Computed values

When the (0 1 0) surface plane of In2 Mn1 S6 Zr2 [C2/m] (5.4 Å film) is calculated with r²SCAN (remark: not the ground state), the maximum local spin moment is 3.925 μ_B.